We ran PBEsol + Boltzmann transport with a constant mean free path on CrP2 (C2/m) (r2SCAN structure, axes b < c < a) (remark: not checked against measurements) and found that its transverse orbital magnetoresistance Δρ/ρ (averaged over three axes, with field times mean free path at 100 T nm) is 0.39 %, its transverse orbital magnetoresistance Δρ/ρ (averaged over three axes, with field times mean free path at 1000 T nm) is 24 %, its longitudinal orbital magnetoresistance Δρ/ρ (averaged over three axes, with field times mean free path at 100 T nm) is 0.15 % and its longitudinal orbital magnetoresistance Δρ/ρ (averaged over three axes, with field times mean free path at 1000 T nm) is 6.4 %.
When the reaction CH₃C(O)CHCHC(CC)CC* + O* → CH₂C(O)CHCHC(CC)CC* + OH* on the Ru(101̄1) surface is calculated with harmonic transition-state theory on optB88-vdW//rev-vdW-DF2 (remark: the same calculation in rev-vdW-DF2 missed its lab check on barriers; the barrier may be too low, as DFT didn't follow the whole path; the barrier may be far too high, as the path may not begin at the reactant's lowest pose), the log10 of the forward rate constant in s⁻¹ (200 °C, per site at unit coverages) is 0.0, the log10 of the forward rate constant in s⁻¹ (300 °C, per site at unit coverages) is 2.2, the log10 of the forward rate constant in s⁻¹ (400 °C, per site at unit coverages) is 3.7 and the log10 of the backward rate constant in s⁻¹ (300 °C, per site at unit coverages) is 3.5.
When a single copper adatom on copper (111) with indium on a quarter of the top-layer lattice sites is calculated with transition-state theory on RPBE with r2SCAN+rVV10's prefactor (remark: not checked against measurements; the added element's arrangement is assumed; the prefactor is assumed, and may be tenfold off), the rate per path of exchange with a surface atom (25 °C) is 4.4 s⁻¹, the rate per path of exchange with a surface atom (100 °C) is 1000 s⁻¹, the rate per path of exchange with a surface atom (250 °C) is 530000 s⁻¹ and the rate per path of exchange with a surface atom (400 °C) is 1.7e+07 s⁻¹.
We ran LAK on r2SCAN geometries on an O atom (bonded to 1 Ga and 3 Zn; 3.18 Å from the defect) at an O vacancy holding one H (charge -1; as H on metal; the missing O was bonded to 1 In and 3 Zn; nearest metals Ga at 1.5 Å, In at 1.8 Å, Zn at 2.5 Å, Zn at 2.6 Å and Zn at 3.3 Å) in amorphous phase of In-Ga-Zn-O with 1:1:4 cation stoichiometry (remark: such values missed their lab check; a learned potential made the glass; metals trap two of the electrons, and in HSE06 such forms are almost never as stable as charge +1) and found that its quadrupole coupling C_Q of ¹⁷O is -2.50 MHz.